First-principles data

GW (G0W0 from PBEsol) gives Be2Cd3SSe4 (I-4m2) (+3% biaxial strain in the (001) plane) a calculated minimum direct energy gap of 1.911 eV.
rVV10 gives monoclinic O₆Pd₂SeTe (Cm) an atomic volume of 15.1 Å3/atom.
r2SCAN predicts that triclinic AsMg₂P₇ (P1) has an atomic volume of 20.1 Å3/atom.
HISS predicts that rhombohedral FeNi (R-3m) has a density of electronic states g(E) within roughly 0.2 eV on either side of the Fermi level of 0.359 states/eV per atom, a spin polarisation in the vicinity of the Fermi level of -44.99 % and a maximum atom-resolved spin moment of 3.317 μ_B. Measurements on Fe0.5Ni0.5 (alloy, Fm-3m) find an ordered moment of 2.6 μB (for Fe, neutron diffraction and magnetometry).